DFT results

## gaseous SeH(iPr)
PBE0-D3(BJ) results
molecular dipole moment: 1.65 D
HOMO level: -6.42 eV
calculated HOMO-LUMO separation: 6.05 eV
zero-point energy (ZPE): 266.6 kJ/mol
absolute entropy at 298 K (standard state): 332 J/(mol K)
harmonic wavenumber of the most intense infrared absorption: 1247 cm^-1

## 1:1 complex formation in water (ReO$_3$(OH)(H$_2$O) + H$_4$SiO$_4$ ⇄ ReO$_3$(H$_3$SiO$_4$)(H$_2$O)$_2$), ligand, in any protonation state: silicate
ωB97M-V/C-PCM//B3LYP-D4 with no outer waters results
remark: not checked against measurements, and ωB97M-V/SMD's mean absolute error on binding constants is 8.1 log units
logarithm of the equilibrium constant (log_10 K) at 25 °C: -1.5

## (001)-oriented polar orthorhombic Hf$_{0.5}$Zr$_{0.5}$O$_2$ (space group Pca2_1) between short-circuited (110)-oriented tungsten electrodes, 8 cation planes thick, ordered alloy, bcc W strained to fit the film, abrupt single-domain model, polarization counted from cubic fluorite, with 1/2 O removed for each outermost cation at its top interface, polarized away from the top interface, planes counted from the interface that the polarization points away from
r2SCAN+rVV10 results
remark: not checked against measurements
N(E$_F$) in cation plane 7: 0.0081 per eV per cation
N(E$_F$) in cation plane 8: 0.21 per eV per cation

## O vacancy near the amorphous HfO$_2$/amorphous InGa$_3$Zn$_2$O$_8$ interface, 0.7 Å into the amorphous InGa3Zn2O8 from interface 2, total charge +1, reaction: H in the O vacancy → the vacancy + H on a nearby anion
r2SCAN results
remark: one path at one site in one model; may include a change elsewhere in the stack; the products have a lower arrangement; only H's modes are counted; not checked against measurements
ZPE correction to E$_a$,fwd with ordinary hydrogen (protium): -0.050 eV
zero-point correction to the forward migration or reaction barrier for ²H: -0.035 eV
change in reverse barrier height due to zero-point energy, H case: -0.142 eV
zero-point energy correction to the reverse barrier for deuterium: -0.101 eV
ZPE correction to ΔE$_{rxn}$ with ordinary hydrogen (protium): 0.092 eV
difference in zero-point energy between products and reactants, with deuterium: 0.065 eV